Calculated properties

| Formula | System | Functional | Result |
|---|---|---|---|
| aqueous-phase [NiF2(H2O)4] | S = 1 state in an octahedral environment | ωB97M-V/SMD//B3LYP-D4 with no outer waters | WBO(Ni–F) 0.21; Ni–OH2 Wiberg bond index 0.14 |
| [NiF(H2O)5]⁺(aq) | S = 1 state in an octahedral environment | ωB97M-V/SMD//B3LYP-D4 with no outer waters | WBO(Ni–F) 0.22; smallest Wiberg bond order among the Ni–OH2 bonds 0.15; max. WBI(Ni–OH2) 0.16 |